Simulation summary

r2SCAN+rVV10 gives one Cl2 molecule on free-standing monolayer h-BN with a triangular nine-atom hole (six B and three N) whose 9 rim atoms each carry one H (at the equilibrium physisorption geometry) a Cl-Cl bond length in the molecule of 2.047 Å, a largest displacement of an atom of the sheet of 0.57 Å and a net spin moment of 0.00 μB.